Calculated properties

We ran ωB97M-V/SMD//B3LYP-D4 on the second transition state in the aqueous cleavage of the Si-H bond of Si(GeH3)(SiH3)2-H (a cluster model of SiGe) by F⁻ (3 further explicit waters, etchant at 1 mol/L, associative path; at this point: Si-H breaks and H transfer) and found that its bond order (Wiberg) of the Si–H linkage to the departing fragment is 0.12, its IAO atomic charge at the Si centre is 0.54 e and its IAO atomic charge on the departing H atom is -0.22 e.
We ran rev-vdW-DF2 on the reaction C2H2* → 2 CH* on Si/Ti-terminated Ti5Si3(0001) (remark: this method missed its lab check; the saddle has no imaginary mode on a rigid slab; the program warned about an electronic state; the barrier may be too low, as DFT didn't follow the whole path) and found that its E$_{TS}$ relative to the gas-phase reactant is -2.52 eV.
When an extra Ru atom in organosilicate low-k glass (SiCOH) with one methyl group bonded to each Si (ensemble mean over amorphous models, lowest-energy site in each) is calculated with DD-PBE0 on r2SCAN geometries (remark: not checked against measurements; the glass is a bond-switching model), the acceptor ionization energy (0/-) is 6.83 eV.
We ran optB88-vdW//rev-vdW-DF2 on the reaction MoO(OH)Cl2* → MoOCl2* + OH* on Si-terminated tetragonal MoSi2(112) (remark: this method puts whole depositions too far uphill) and found that its energy of reaction with all species adsorbed separately is -0.56 eV.
We ran HSE06 on the N–N complex ($\mathrm{N_{O}}$–$\mathrm{N_{O}}$) in monoclinic HfO$_{2}$ (charge +1, spin 1/2, on the O site with 3 Hf at a mean 2.08 Å and the O site with 3 Hf at a mean 2.08 Å, about C1 symmetry, nucleus: Hf with 6 O at 2.04 to 2.26 Å and 1 N at 2.19 Å, 3.04 Å from the atom with the most spin) (remark: the isotropic part lacks core polarization) and found that its ¹⁷⁷Hf isotropic hyperfine parameter a$_{iso}$ is 81.9 MHz and its dipolar ¹⁷⁷Hf hyperfine coupling constant T (A∥ = a$_{iso}$ + 2T) is 6.31 MHz.
We ran r2SCAN+rVV10 on MeOH adsorbed on bare TiN(111), ending in Ti (1.08 intact molecules per nm²) (remark: this method missed its lab check; the slab's magnetism is unchecked; the slab's magnetism is probably much exaggerated; at best metastable, as a reacted form is lower in r2SCAN+rVV10) and found that its adsorption energy (negative if bound) is -1.05 eV.
We ran PBE0-D3(BJ)//ωB97X-D3(BJ) on the gas-phase dissociative ionization e⁻ + ZnMe(dmae) → Zn(dmae) + CH3⁺ + 2 e⁻ (dmae: 2-dimethylaminoethoxo) (remark: not checked against measurements) and found that its thermochemical threshold E$_{th}$(0 K) is 13.09 eV.
When the gas-phase ion-pair formation e⁻ + AlH3(NHMe2) → AlH2(NHMe2)⁺ + H⁻ + e⁻ is calculated with r2SCAN-D4//ωB97X-D3(BJ) (remark: not checked against measurements), the thermochemical threshold E$_{th}$(0 K) is 8.35 eV.
When the Al-H pair (Al on Ru's site and interstitial H) in Ru [P63/mmc] (96-site supercell, 2.02 Å apart, sharing 4 host neighbours, H beside 5 Ru) is calculated with r2SCAN, the V$_{rel}$(pair) − ΣV_rel(isolated defects) is -0.2 Å³, the maximum displacement d$_{max}$ of the host atoms is 0.05 Å, the partial charge on aluminum from Bader analysis is 2.04 e, the shortest Al-Ru interatomic distance is 2.61 Å, the displacement of Al from the ideal lattice site is 0.08 Å and the partial charge on hydrogen from Bader analysis is -0.31 e.
We ran CCSD(T)//ωB97X-D3(BJ) on the gas-phase ion-pair formation e⁻ + TeEtCl → TeCl⁻ + C2H5⁺ + e⁻ (remark: not checked against measurements) and found that its thermochemical threshold E$_{th}$(0 K) is 7.95 eV.
When Mo(110) with adsorbed C$_{2}$H$_{4}$ is calculated with rev-vdW-DF2 (remark: this method missed its lab check), the adsorption energy E$_{ads}$ (negative = bound) is -1.79 eV and the ΔE$_{f}$ [CH$_{4}$(g)/H$_{2}$(g) reference] is 0.56 eV.
We ran r2SCAN+rVV10 on the reaction [C4H9O3P]H* + MoO2Cl2 → [C4H9O3P]MoO2Cl* + HCl at a full inhibitor layer of butylphosphonic acid (bound by BuPO3H2 + OH* → PC4H10O3* + H2O; 5.4 per nm²), less one molecule per cell, on amorphous Al$_{2}$O$_{3}$ with 7.2 OH/nm² (1.11 nm² of surface per supercell) (remark: not checked against measurements; one patch of a glass that a learned potential made; the reference layer relaxed to a lower form; the slab has a lower form) and found that its ΔE$_{r}$ for forming the adsorbed products from the non-interacting reactants is -0.39 eV and its energy of the separated products relative to the separated reactants is -0.45 eV.